SnPtS2Se2 (P3m1), -1.2% uniaxial strain along [1-100] / r2SCAN+D3(BJ) / mean transverse strain 0.396 %
Pb₂TiSnO₆ (P4mm), -2.4% axial strain in the [001] direction / DFT (LDA) / mean transverse strain 0.598 %
wurtzite carborundum, +1% axial strain in the [0001] direction / DFT-PBE / mean transverse strain -0.078 %
Ti₂Ta₃Nb₃C₄ (P3m1), -0.5% axial strain in the [0001] direction / DFT-r2SCAN / mean transverse strain 0.087 %